Simulation summary

Crystal & System & Theory & Remark & Interatomic potential at 1.5 Å [eV] & Interatomic potential at 1.6 Å [eV] & Interatomic potential at 1.8 Å [eV] & Interatomic potential at 2 Å [eV] & Interatomic potential at 2.2 Å [eV] \\
\hline
Na–S pair (neutral atoms, isolated) & lowest electronic state found, relative to the separate atoms & scalar-relativistic MP2 & not checked against measurements & 6.143 & 3.579 & 0.370 & -1.270 & -2.163 \\